{"compound": "CsZr9Se12", "space_group": "No. 189", "system": "non-spin-polarized", "method": "DFT (r2SCAN)", "enthalpy of formation [eV/atom]": -1.53}
{"compound": "MgZn2O3", "space_group": "No. 9", "method": "DFT (r2SCAN)", "enthalpy of formation [eV/atom]": -2.05}
{"compound": "YGaI", "space_group": "P-3m1", "method": "r²SCAN+D4", "enthalpy of formation [eV/atom]": -1.22}
{"compound": "Mn3Ge2", "space_group": "No. 166", "method": "DFT (r2SCAN)", "enthalpy of formation [eV/atom]": -0.12}
{"compound": "K3BiCl6", "space_group": "No. 14", "system": "non-spin-polarized", "method": "HSEsol", "enthalpy of formation [eV/atom]": -1.72}
{"compound": "CaCd(AsO4)(OH)", "space_group": "No. 15", "method": "DFT (r2SCAN)", "enthalpy of formation [eV/atom]": -1.87}
{"compound": "MnNi3Al4", "space_group": "No. 123", "method": "DFT (r2SCAN)", "enthalpy of formation [eV/atom]": -0.58}
{"compound": "SrIn2Se2", "space_group": "No. 166", "method": "r²SCAN+rVV10", "enthalpy of formation [eV/atom]": -1.15}
{"compound": "Ag5Al25Se2S38", "space_group": "No. 5", "method": "hybrid DFT (HSE06)", "enthalpy of formation [eV/atom]": -1.07}
{"compound": "CaCoO(AsO4)", "space_group": "No. 15", "method": "DFT (r2SCAN)", "enthalpy of formation [eV/atom]": -1.95}
{"compound": "TlBi4In7S18", "space_group": "No. 6", "method": "DFT (r2SCAN)", "enthalpy of formation [eV/atom]": -0.60}
{"compound": "Tl(IO3)(SeO4)", "space_group": "P-1", "method": "r²SCAN+rVV10", "enthalpy of formation [eV/atom]": -0.58}
{"compound": "Mg7Pt23Au4", "space_group": "No. 65", "method": "DFT (r2SCAN)", "enthalpy of formation [eV/atom]": -0.51}
{"compound": "LiBC", "space_group": "No. 109", "method": "DFT (r2SCAN)", "enthalpy of formation [eV/atom]": -0.05}
{"compound": "(H3O)PbFe5(HSO4)6(SO4)6", "space_group": "No. 1", "method": "r²SCAN+U+rVV10", "enthalpy of formation [eV/atom]": -1.46}
{"compound": "Ac2MgO4", "space_group": "I4/mmm", "method": "DFT (r2SCAN)", "enthalpy of formation [eV/atom]": -3.41}